γ′-Ni3Al (#221) was studied in BEEF-vdW, where its elastic tensor component C33 equals 234 GPa, its elastic tensor component C44 equals 126 GPa and its elastic tensor component C66 equals 126 GPa. As measured, it has a C44 of 125.8 GPa (cubic, single crystal).